{"compound": "Ir2ZnGa", "space_group": "Fm-3m", "system": "neutral Ir-on-Zn antisite, 32-atom cell", "method": "HSE12s", "density of electronic states g(E) within roughly 0.4 eV on either side of the Fermi level [states/eV per atom]": 0.206}
{"compound": "CaVCrB6", "space_group": "No. 44", "method": "r2SCAN+rVV10", "density of electronic states g(E) within roughly 0.4 eV on either side of the Fermi level [states/eV per atom]": 0.361, "energy of mixing ΔE_mix (reference states: CaCr2B6 and CaV2B6, both in space group Immm) [meV per atom]": 3.083}
{"compound": "Ti3Sb", "space_group": "No. 140", "method": "DFT (PBEsol)", "density of electronic states g(E) within roughly 0.4 eV on either side of the Fermi level [states/eV per atom]": 1.041}
{"compound": "Mg2YAu2", "space_group": "No. 139", "method": "MS0", "density of electronic states g(E) within roughly 0.4 eV on either side of the Fermi level [states/eV per atom]": 0.500}
{"compound": "MgCu2-type YbFe2", "method": "hybrid DFT (HSE06)", "density of electronic states g(E) within roughly 0.4 eV on either side of the Fermi level [states/eV per atom]": 0.833, "spin polarisation of the electronic states near the Fermi level [%]": -76.06, "highest spin moment of any atom [μB]": 2.738}
{"compound": "TiHf2NbO8", "space_group": "No. 25", "system": "Zr(Hf) defect (site 2 of 2), substituted fraction x = 1/4", "method": "hybrid DFT (HSE06)", "density of electronic states g(E) within roughly 0.4 eV on either side of the Fermi level [states/eV per atom]": 0.091}
{"compound": "Ru2Al3", "space_group": "No. 139", "system": "Pt(Al) defect (next to 6 Al and 8 Ru), substituted fraction x = 1/15", "method": "DFT (r2SCAN)", "density of electronic states g(E) within roughly 0.4 eV on either side of the Fermi level [states/eV per atom]": 0.235}
{"compound": "Ni5InTe", "space_group": "P4/mmm", "system": "neutral Ni-on-Te antisite, 28-atom cell", "method": "WC", "density of electronic states g(E) within roughly 0.4 eV on either side of the Fermi level [states/eV per atom]": 1.102, "spin polarisation of the electronic states near the Fermi level [%]": -7.95, "total spin moment m_s of the cell [μB]": 0.815, "highest spin moment of any atom [μB]": 0.365}
{"compound": "Ba2Pd3As3", "space_group": "No. 71", "system": "Vac(As)^{0} defect (3-fold site), 32-atom supercell", "method": "DFT (r2SCAN)", "density of electronic states g(E) within roughly 0.4 eV on either side of the Fermi level [states/eV per atom]": 0.349}
{"compound": "Co3Ni2Cu5", "space_group": "P3m1", "system": "Pd substituting for Cu (site 2 of 5), 20% Pd", "method": "DFT (r2SCAN)", "density of electronic states g(E) within roughly 0.4 eV on either side of the Fermi level [states/eV per atom]": 0.665, "spin polarisation of the electronic states near the Fermi level [%]": -53.60, "total spin moment m_s of the cell [μB]": 7.181, "highest spin moment of any atom [μB]": 2.060}
{"compound": "Ca2Zn3Ga4Sn", "space_group": "No. 115", "method": "HSEsol", "density of electronic states g(E) within roughly 0.4 eV on either side of the Fermi level [states/eV per atom]": 0.200}
{"compound": "Pt3Si", "space_group": "Pnma", "system": "Ge substituting for Si, 1 in 8", "method": "r2SCAN+rVV10+SOC", "density of electronic states g(E) within roughly 0.4 eV on either side of the Fermi level [states/eV per atom]": 0.299}
{"compound": "Rh7Al", "space_group": "No. 225", "system": "Vac(Rh)^{0} defect (next to 2 Al and 10 Rh), 32-atom supercell", "method": "hybrid DFT (HSE06)", "density of electronic states g(E) within roughly 0.4 eV on either side of the Fermi level [states/eV per atom]": 0.661}
{"compound": "Sc3Ti2N4", "space_group": "C2/m", "method": "DFT (r2SCAN)", "density of electronic states g(E) within roughly 0.4 eV on either side of the Fermi level [states/eV per atom]": 0.375}
{"compound": "Nb3Mo9S6As2Se16", "space_group": "Cm", "system": "far pair", "method": "HSE06+D3(BJ)", "density of electronic states g(E) within roughly 0.4 eV on either side of the Fermi level [states/eV per atom]": 0.356}
{"compound": "Ni2InBi", "space_group": "No. 187", "system": "Sb(Bi) defect (site 1 of 2), substituted fraction x = 1/9", "method": "SCAN+rVV10", "density of electronic states g(E) within roughly 0.4 eV on either side of the Fermi level [states/eV per atom]": 0.612}